1. tetragonal NiIr$_3$La$_2$P$_4$ (space group P-4m2), neutral phosphorus monovacancy (site 1 of 3), 40-atom cell: HSE density of states N(E) averaged over approximately E$_F$ ± 0.4 eV 0.389 states/eV per atom
2. CuGaBr4 (space group I-4): HSE theoretical width of the largest electronic gap close to E$_F$ 3.501 eV, theoretical gap between the highest occupied and lowest unoccupied levels 3.501 eV